crystal & theory & log10 of the specific contact resistivity in Ω·cm² \\
\hline
a-Ti₀.₅₀Si₀.₅₀/Si interface model 25 with B_Si in plane 3 (site 1, 4 Si in the first shell) & a tunnelling model on r2SCAN (our DFT code, unrelaxed) & -9.22 \\
Ga_Si at the a-Ti₀.₅₀(Si,Ge)0.50/Si₀.₅Ge₀.₅ contact (sample 1, plane 4, site 1, neighbours: 2 Ge, 2 Si) & a tunnelling model on r2SCAN (VASP, relaxed, k points: 4) & -9.38 \\
In for Si in plane 2 (site 4, with 4 Si as neighbours) at a contact of amorphous Ti0.33Si0.67 on Si, sample 4 & a tunnelling model on r2SCAN (VASP, relaxed, spin orbit: False) & -9.32 \\
a-Ti₀.₅₀Si₀.₅₀/Si interface model 9 with As_Si in plane 4 (site 4, 4 Si in the first shell) & a tunnelling model on r2SCAN (VASP, relaxed) & -9.50 \\